Computed values

compound; system; functional; remark; result
O vacancy near the interface of SiO₂ on 4H-SiC, polar (0001)/(000-1) faces; interface 2 between 4H-SiC (C face, (000-1)) and amorphous SiO₂, 1.7 Å into the SiO₂, 2 Si nearest neighbours; HISS; "one site in one model; involves a charge that breaks a bond of the interface's own; the same calculation in HSE06 missed its lab check"; "effective correlation energy U (charge 0) 1.49 eV; effective correlation energy U (charge -1) 1.21 eV"
substitutional Sn on the Si site near the Si(001) surface covered with Si₄O₅N₂; site in the amorphous Si₄O₅N₂ film, 1.2 Å off interface 2, bonds to 1 nitrogen and 3 oxygen; HISS; "one site in one model; includes a wider rearrangement of the stack; the same calculation in HSE06 missed its lab check"; effective correlation energy U (charge -1) -2.36 eV
Ga-site vacancy close to the Al₂SiO₅/GaN(0001) interface; GaN side of interface 1, the Ga-face (0001) of GaN facing Al₂SiO₅, 0.8 Å in, 3 N and 1 O neighbours; HISS; "one site in one model; the defect moves or rebonds away from this site; includes a wider rearrangement of the stack; not converged with the cell's size; a broken-symmetry spin state; the same calculation in HSE06 missed its lab check"; effective correlation energy U (charge +1) -0.29 eV
Ga vacancy near the interface of Si₃N₄ on the polar faces of Al₀.₂₅Ga₀.₇₅N; 3.9 Å deep in Al₀.₂₅Ga₀.₇₅N from interface 2, the N-polar (000-1) face of Al₀.₂₅Ga₀.₇₅N in contact with Si₃N₄, 4-fold N coordinated; HSE06; "one site in one model; a nearby site is lower; a lower state of another sort isn't counted; the defect moves or rebonds away from this site; not converged with the cell's size; this method missed its lab check"; effective correlation energy U (charge -2) 0.70 eV
an O vacancy near the interface of amorphous La2O3 on amorphous HfO2; 4.5 Å into the amorphous La2O3 from interface 2, at a site bonded to 4 La; HISS; "one site in one model; not converged with the cell's size; a lower structure may be missing; the same calculation in HSE06 missed its lab check"; effective correlation energy U (charge +1) 0.88 eV
O monovacancy near the interface of Al₂O₃-capped, In-terminated InP(001); 0.1 Å into the amorphous Al2O3 from interface 1, the upper cation-terminated (001) face of InP against Al2O3, at a site bonded to 1 Al + 2 In; HSE06; "one site in one model; includes a wider rearrangement of the stack; a charge may be bound only by the small cell; this method missed its lab check"; effective correlation energy U (charge -1) 0.35 eV
As vacancy near the As-terminated In₀.₅Ga₀.₅As(001)/Al₂O₃ interface; interface 1, upper (001) surface of In₀.₅Ga₀.₅As, As-terminated, adjoining Al₂O₃: site 9.7 Å within In₀.₅Ga₀.₅As, bonded to 2 Ga + 2 In; TASK; "one site in one model; the defect moves or rebonds away from this site; not converged with the cell's size; the same calculation in HSE06 missed its lab check"; effective correlation energy U (charge -2) -0.23 eV
extra O atom at an interstitial site near the amorphous La₂O₃/amorphous SiO₂ interface; d = 3.2 Å from interface 1 into a-La₂O₃, first shell: 4 La / 1 O (charge +2), 4 La (charge -2); HSE06; "one site in one model; includes a wider rearrangement of the stack; the defect moves or rebonds away from this site; not converged with the cell's size; its depth differs with its charge; this method missed its lab check"; "effective correlation energy U (charge 0) 0.92 eV; effective correlation energy U (charge -1) -1.11 eV"
interstitial O atom near the interface of a HfSiO₄ layer on Si(001); interface 2, lower Si (001) face/HfSiO₄, 0.5 Å on the Si side, 3 Si coordination for charge +2, 2 Si coordination for charge -2; r²SCAN; "one site in one model; its rebonding leaves an atom further out short of a bond; the same calculation in HSE06 missed its lab check"; effective correlation energy U (charge -1) -2.59 eV
oxygen vacancy (V_O) close to the interface between amorphous Y₂O₃ and amorphous SiO₂; site in the amorphous SiO₂ film, 1.3 Å off interface 1, bonds to 2 silicon and 1 yttrium; HSE06; "one site in one model; includes a wider rearrangement of the stack; not converged with the cell's size; this method missed its lab check"; effective correlation energy U (charge +1) -1.04 eV
Ge vacancy near the interface of HfO₂/SiO₂ on Si₀.₇₅Ge₀.₂₅(001) strained in-plane to Si; 1.7 Å from interface 4 on the Si₀.₇₅Ge₀.₂₅ side, lower Si₀.₇₅Ge₀.₂₅ (001) abutting SiO₂, 4×Si coordination; r²SCAN; "one site in one model; the defect moves or rebonds away from this site; includes a wider rearrangement of the stack; the same calculation in HSE06 missed its lab check"; "effective correlation energy U (charge 0) 2.08 eV; effective correlation energy U (charge -1) 0.02 eV"
a Si vacancy near the interface of Al2O3 on Si(001); 0.2 Å into the Si from interface 1, the upper (001) face of Si against Al2O3, at a site bonded to 2 O + 2 Si; r²SCAN; "one site in one model; includes a wider rearrangement of the stack; the carrier is trapped on other atoms nearby; its rebonding leaves an atom further out short of a bond; not converged with the cell's size; the same calculation in HSE06 missed its lab check"; effective correlation energy U (charge -1) -0.34 eV
Ga at the As site near the GaAs(110) interface with HfO₂ on top; 7.3 Å deep in GaAs, measured from interface 1 (upper (110) face of GaAs against HfO₂), 4 Ga neighbours; TASK; "one site in one model; the same calculation in HSE06 missed its lab check"; "effective correlation energy U (charge +1) 0.58 eV; effective correlation energy U (charge 0) 0.35 eV; effective correlation energy U (charge -1) 0.38 eV"
interstitial hydrogen near the interface of a HfO₂ layer on In-terminated InAs(001); 2.1 Å into the InAs from interface 1, the upper cation-terminated (001) face of InAs against HfO2, bonded to 1 As at charge +1, bonded to 1 In at charge -1; r²SCAN; "one site in one model; the same calculation in HSE06 missed its lab check"; effective correlation energy U (charge 0) -0.22 eV
substitutional N on the O site near the interface of SiO₂ on the polar faces of Al₀.₂₅Ga₀.₇₅N; 2.2 Å inside a-SiO₂, from interface 1, the metal face (0001) of Al₀.₂₅Ga₀.₇₅N against SiO₂, at a 2-fold Si-coordinated site; r²SCAN; "one site in one model; includes a wider rearrangement of the stack; the same calculation in HSE06 missed its lab check"; "effective correlation energy U (charge +1) 0.04 eV; effective correlation energy U (charge 0) 0.34 eV; effective correlation energy U (charge -1) 3.65 eV"
N_O point defect close to the interface of amorphous Al₂O₃ on amorphous InGa₃Zn₂O₈; mixed Ga/In/Zn coordination (1/2/1), 6.3 Å inside a-InGa₃Zn₂O₈ from interface 1; HISS; "one site in one model; not converged with the cell's size; the same calculation in HSE06 missed its lab check"; effective correlation energy U (charge 0) -0.31 eV
N_O point defect close to the interface of amorphous SiO₂ on amorphous InGaZnO₄; site in the amorphous InGaZnO₄ film, 1.3 Å off interface 1, bonds to 1 gallium and 2 indium; HSE06; "one site in one model; includes a wider rearrangement of the stack; a lower state of another sort isn't counted; not converged with the cell's size; an unsure charge correction; this method missed its lab check"; effective correlation energy U (charge +4) 0.68 eV
silicon vacancy near the interface between SiO₂ and Si₀.₅Ge₀.₅(001) strained to the Si lattice; 0.9 Å into the Si0.5Ge0.5 from interface 1, at a site bonded to 1 Ge + 2 O + 1 Si; HISS; "one site in one model; the defect moves or rebonds away from this site; not converged with the cell's size; the same calculation in HSE06 missed its lab check"; effective correlation energy U (charge -1) 1.43 eV
substitutional Hf on the Si site near the Si(001) surface covered with HfO₂; 2.7 Å into the Si from interface 2, the lower (001) face of Si against HfO2, at a site bonded to 4 Si; TASK; "one site in one model; not converged with the cell's size"; effective correlation energy U (charge 0) 1.49 eV
interstitially incorporated C close to where the Al₂O₃ film meets the 4H-SiC(0001) substrate; 0.6 Å past interface 2 into amorphous Al₂O₃ on the 4H-SiC(000-1) C face, bonds to 1 C and 1 O when charged +2, to 1 Al, 1 C and 1 O when charged -4; HISS; "one site in one model; includes a wider rearrangement of the stack; not converged with the cell's size; the same calculation in HSE06 missed its lab check"; "effective correlation energy U (charge -1) -1.60 eV; effective correlation energy U (charge -2) 0.69 eV; effective correlation energy U (charge -3) -0.43 eV"
S on O's site near the interface of amorphous HfO2 on monolayer MoS2; 0.9 Å into the amorphous HfO2 from interface 2, at a site bonded to 3 Hf; HSE06+D3(BJ); "one site in one model; a nearby site is lower; a lower state of another sort isn't counted; includes a wider rearrangement of the stack; not converged with the cell's size; this method missed its lab check"; "effective correlation energy U (charge +3) -1.34 eV; effective correlation energy U (charge +2) 1.98 eV"
interstitial H near the pseudomorphic Al₀.₅Ga₀.₅N/GaN(0001) interface; Ga-polar (0001) GaN/Al₀.₅Ga₀.₅N interface #1, site 5.3 Å into GaN, 1-fold coordinated to N at q = +1, 3-fold to Ga at q = -1; TASK; "one site in one model; its depth differs with its charge; the same calculation in HSE06 missed its lab check"; effective correlation energy U (charge 0) -1.99 eV
interstitial O atom near the interface of a SiO₂ layer on Si(001); depth 0.4 Å in Si (interface 1), bonded to 2 Si in charge state +2 and to 2 Si in charge state -2; r²SCAN; "one site in one model; includes a wider rearrangement of the stack; its rebonding leaves an atom further out short of a bond; the defect moves or rebonds away from this site; its depth differs with its charge; the same calculation in HSE06 missed its lab check"; effective correlation energy U (charge 0) 5.54 eV